Calculated properties

r²SCAN+U+rVV10 predicts that NiSnBr6 in P-31c, No. 163 has an in-plane (ab) electron effective mass of 1.6 mₑ and a conduction-band effective mass along c of 1.7 mₑ. r2SCAN meta-GGA gives ScAm2TaO6 in P21/c, No. 14 an electron m* (∥ b) of 0.68 mₑ, an effective electron mass at 14° to the a direction of 0.83 mₑ and a conduction-band effective mass at 14° from the normal to the (001) plane of 1.3 mₑ. r²SCAN+rVV10 predicts that NbSBr3 in C2/c, No. 15 has an electron effective mass perpendicular to the ab plane of 1.3 mₑ, a conduction-band effective mass along a of 13 mₑ and an electron m* (∥ b) of 14 mₑ. r2SCAN meta-GGA gives Cs2TlCa2F7 in I4/mmm, No. 139 an in-plane (ab) electron effective mass of 0.55 mₑ. r²SCAN+U gives SrCr2F6 in C2/m, No. 12 an effective mass m_n* for electrons 9° away from [101] of 8.9 mₑ and an effective mass m_n* for electrons 18° away from [10−1] of 33 mₑ. r²SCAN+rVV10 predicts that C20H34N4O4S2 in P-1 has a m_e* at 20° from the (100) plane normal of 1.1 mₑ, an effective mass m_n* for electrons 15° away from [110] of 1.4 mₑ and a conduction-band effective mass at 5° from the normal to the (001) plane of 8.9 mₑ. r2SCAN meta-GGA gives Rb2NaPuO4 in P2/m a conduction-band effective mass along c of 11 mₑ and an electron m* (∥ b) of 29 mₑ. r²SCAN+U predicts that Ag3CrF6 in R-3c has an in-plane (ab) electron effective mass of 0.54 mₑ and a conduction-band effective mass along c of 0.57 mₑ. r2SCAN meta-GGA predicts that NaLi2CoH6 in P-3m1, No. 164 has an in-plane (ab) electron effective mass of 0.65 mₑ and a conduction-band effective mass along c of 0.84 mₑ. r²SCAN+rVV10 gives K2Hg2Te2S in C2/m, No. 12 an electron m* (∥ b) of 0.16 mₑ, a conduction-band effective mass along the bc-plane normal of 0.22 mₑ and a conduction-band effective mass along c of 2.5 mₑ. r²SCAN+rVV10 gives K3PaSe4 in Cmmm, No. 65 a conduction-band effective mass along c of 3.1 mₑ. r²SCAN+rVV10 gives AgInTeS in Cc a conduction-band effective mass at 15° from the normal to the (001) plane of 0.096 mₑ, an effective electron mass at 15° to the a direction of 0.11 mₑ and an electron m* (∥ b) of 0.12 mₑ. r2SCAN meta-GGA gives Rb3CoRh2Se6 in C2/m, No. 12 a conduction-band effective mass along a of 0.34 mₑ, an electron m* (∥ b) of 0.34 mₑ and an electron effective mass perpendicular to the ab plane of 0.70 mₑ. r²SCAN+U gives UTiF6 in Immm, No. 71 a conduction-band effective mass along a of 2.4 mₑ, an electron m* (∥ b) of 2.5 mₑ and a conduction-band effective mass along c of 12 mₑ. r²SCAN+rVV10 gives Cs2ReI5Br in I4mm, No. 107 an in-plane (ab) electron effective mass of 2.0 mₑ and a conduction-band effective mass along c of 1.0 mₑ. r²SCAN+rVV10 predicts that NaLuSe2 in R-3m, No. 166 has an in-plane (ab) electron effective mass of 0.42 mₑ and a conduction-band effective mass along c of 0.70 mₑ.